Calculated properties

formula	symmetry	theory	result
Sc2PCl2	P-3m1	r2SCAN	electrical resistivity due to phonon scattering at 300 K in the direction of highest conductivity, calculated with r²SCAN 18.14 μΩ·cm; ratio of the largest to the smallest principal resistivity calculated with r2SCAN 107.80; phonon contribution to the resistivity at 77 K (Ziman formula, r2SCAN meta-GGA) 2.85 μΩ·cm; phonon-limited temperature coefficient of resistivity α (r2SCAN, 300 K) 0.39 % per K; Drude relaxation time at 300 K (r2SCAN) 16.2 fs; intraband plasma energy at the r2SCAN level 3.34 eV
BaGe3Se6	P1	r2SCAN+rVV10	total magnetic moment per atom 0.00 μB per atom
KNi3InS2	R-3m	r2SCAN	enthalpy of formation -0.57 eV/atom
Ta3Cs4SbF24	R-3	r2SCAN, of the electrons alone, at long wavelengths	refractive index (RI) 1.426; birefringence 0.001
Ta3KS6	P-62m	vdW-DF3-opt2	volumetric mass density 5.55 g/cm³; energy above the lowest-energy combination of other phases -11 meV per atom; density of states at the Fermi level 0.46 per eV per atom
NbSeBr3	P63/m	an independent-particle absorption spectrum (r2SCAN+D4, shifted to HSE06's gap)	independent-particle electronic dielectric constant 7.00; variation of the optical absorption onset with polarisation 0.16 eV; calculated absorption onset relative to the band gap 0.05 eV
Mg2CaF6	P-31m	r2SCAN	total magnetic moment per atom 0.00 μB per atom
Cd2SBr2	R-3m	HSE06+D3	total magnetic moment per atom 0.00 μB per atom